Simulation summary

| Compound | Space group | Theory | Density of states at the Fermi level [states/eV per atom] | Spin polarisation near the Fermi level [%] | Largest spin moment on one atom [μB] |
|---|---|---|---|---|---|
| VMoSe3S | P3m1 | r2SCAN+rVV10 | 0.071 | -42.60 | 0.972 |